Relaxed structures from a DFT study of the aqueous oxidation of the Si-H bond of SiH(GeH3)(OH)-H (a cluster model of SiGe) by HO2⁻; 3 further explicit waters, multistep oxidation

They can include metastable forms and fragments. Learned potentials proposed many of the starting structures.

The reactants' complex (1 Ge, 13 H, 6 O and 1 Si atoms, charge -1, singlet), relaxed in B3LYP-D4 in a continuum of water:
21
pbc="F F F"
O 1.071 -0.514 -0.153
Si 0.395 -0.976 -1.548
Ge -1.552 0.329 -2.07
H 1.334 -0.841 -2.706
O -1.244 -1.629 1.728
O 0.175 -1.604 2.007
O 0.323 1.857 0.744
O -1.838 0.976 2.118
O 3.681 -0.056 0.014
H -1.517 -0.689 1.916
H -0.028 -2.411 -1.534
H -2.659 0.2 -0.996
H -1.225 1.84 -2.179
H -2.195 -0.079 -3.419
H 0.557 -1.2 1.151
H 0.061 2.377 -0.031
H 0.636 0.976 0.372
H -1.064 1.374 1.636
H -1.728 1.248 3.042
H 4.116 -0.919 -0.034
H 2.703 -0.259 -0.059

The products' complex (1 Ge, 13 H, 6 O and 1 Si atoms, charge -1, singlet), relaxed in B3LYP-D4 in a continuum of water:
21
pbc="F F F"
O 1.247 0.774 0.902
Si 0.021 0.24 1.78
Ge -0.27 -2.142 1.497
H -1.616 1.118 0.47
O -0.652 -0.915 -2.253
O -1.439 0.97 1.434
O 1.844 -0.67 -1.192
O -1.639 1.489 -1.26
O 0.805 2.735 -0.801
H 1.647 -0.13 -0.358
H 0.178 0.493 3.245
H -0.99 -2.806 2.702
H -1.124 -2.518 0.257
H 1.065 -2.916 1.333
H 0.727 3.567 -0.311
H -1.086 -1.599 -1.72
H 2.168 -1.524 -0.87
H -1.338 0.639 -1.663
H 0.27 -0.871 -1.885
H -0.817 2.031 -1.205
H 0.999 2.033 -0.103

An intermediate (1 Ge, 13 H, 6 O and 1 Si atoms, charge -1, singlet), relaxed in B3LYP-D4 in a continuum of water:
21
pbc="F F F"
O -2.013 0.88 0.933
Si -1.331 -0.587 0.151
Ge -0.661 0.656 -1.822
H -0.487 -0.805 1.363
O -0.401 -1.988 -0.686
O -0.415 -3.202 0.13
O 2.431 0.867 1.204
O 0.101 2.416 1.615
O 2.223 -1.272 -0.638
H -2.691 1.343 0.417
H -2.614 -1.346 0.093
H -0.251 -0.153 -3.078
H -1.819 1.586 -2.277
H 0.526 1.61 -1.532
H 0.13 -2.955 0.902
H 2.279 0.143 0.557
H 1.578 1.347 1.286
H 0.145 3.151 0.985
H -0.716 1.909 1.358
H 2.707 -2.025 -0.266
H 1.279 -1.575 -0.695
